First-principles data

formula	space group	method	result
CrFeMgO4	Imma, orthorhombic	harmonic phonons in HSE06 (as a correction to r²SCAN's, with PBEsol+U's Born charges)	first moment of the normalized HSE06 phonon DOS 398 1/cm; E_ZPE from HSE06 phonons 74.1 meV atom⁻¹; minimum phonon frequency over cell-doubling q-points from HSE06 (negative values denote imaginary frequencies) 106 1/cm; highest HSE06 phonon frequency 699 1/cm; per-axis RMS thermal displacement of Mg atoms at 0 K from HSE06 0.0483 Å; average Mg force constant calculated with the HSE06 hybrid functional 192.7 N/m
Ca3V2O7	Cmc21	harmonic phonons in HSE06 (with PBEsol+U's Born charges)	first moment of the normalized HSE06 phonon DOS 345 1/cm; E_ZPE from HSE06 phonons 64.2 meV atom⁻¹; minimum phonon frequency over cell-doubling q-points from HSE06 (negative values denote imaginary frequencies) 65 1/cm; highest HSE06 phonon frequency 823 1/cm; per-axis RMS thermal displacement of O atoms at 0 K from HSE06 0.0573 Å; average O force constant calculated with the HSE06 hybrid functional 191 N/m
antifluorite Rb2O	Fm-3m, cubic	harmonic phonons in HSE06 (as a correction to r²SCAN's)	first moment of the normalized HSE06 phonon DOS 119 1/cm; E_ZPE from HSE06 phonons 22.2 meV atom⁻¹; lowest HSE06 vibrational wavenumber among modes doubling the primitive unit cell (imaginary modes listed as negative) 14.4 1/cm; highest HSE06 phonon frequency 295 1/cm
Al10Si2O19	Pm, monoclinic	harmonic phonons in HSE06 (as a correction to r²SCAN's)	first moment of the normalized HSE06 phonon DOS 511 1/cm; E_ZPE from HSE06 phonons 95.1 meV atom⁻¹; minimum phonon frequency over cell-doubling q-points from HSE06 (negative values denote imaginary frequencies) 39 1/cm; highest HSE06 phonon frequency 1260 1/cm; per-axis RMS thermal displacement of O atoms at 0 K from HSE06 0.0525 Å; average O force constant calculated with the HSE06 hybrid functional 332 N/m
Cu2ZnGeSe2S2	Pmn21	harmonic phonons in HSE06 (as a correction to r²SCAN's)	first moment of the normalized HSE06 phonon DOS 181 1/cm; E_ZPE from HSE06 phonons 33.7 meV atom⁻¹; minimum phonon frequency over cell-doubling q-points from HSE06 (negative values denote imaginary frequencies) 41 1/cm; highest HSE06 phonon frequency 395 1/cm; per-axis RMS thermal displacement of Ge atoms at 0 K from HSE06 0.0401 Å; average Ge force constant calculated with the HSE06 hybrid functional 237 N/m
Tm2EuO4	Pnma, orthorhombic	harmonic phonons in HSE06 (as a correction to r²SCAN's, with PBEsol+U's Born charges)	first moment of the normalized HSE06 phonon DOS 277 1/cm; E_ZPE from HSE06 phonons 51.5 meV atom⁻¹; minimum phonon frequency over cell-doubling q-points from HSE06 (negative values denote imaginary frequencies) 36 1/cm; highest HSE06 phonon frequency 624 1/cm; per-axis RMS thermal displacement of O atoms at 0 K from HSE06 0.0558 Å; average O force constant calculated with the HSE06 hybrid functional 153 N/m
Magnéli phase V5O9	-	harmonic phonons in HSE06 (with PBEsol+U's Born charges)	first moment of the normalized HSE06 phonon DOS 409 1/cm; E_ZPE from HSE06 phonons 76.1 meV atom⁻¹; minimum phonon frequency over cell-doubling q-points from HSE06 (negative values denote imaginary frequencies) 83 1/cm; highest HSE06 phonon frequency 907 1/cm; per-axis RMS thermal displacement of V atoms at 0 K from HSE06 0.0367 Å; average V force constant calculated with the HSE06 hybrid functional 380 N/m
InCuTeS	I212121, orthorhombic	harmonic phonons in HSE06 (as a correction to r²SCAN's)	first moment of the normalized HSE06 phonon DOS 146 1/cm; E_ZPE from HSE06 phonons 27.1 meV atom⁻¹; minimum phonon frequency over cell-doubling q-points from HSE06 (negative values denote imaginary frequencies) 40 1/cm; highest HSE06 phonon frequency 300 1/cm; per-axis RMS thermal displacement of Te atoms at 0 K from HSE06 0.0393 Å; average Te force constant calculated with the HSE06 hybrid functional 126 N/m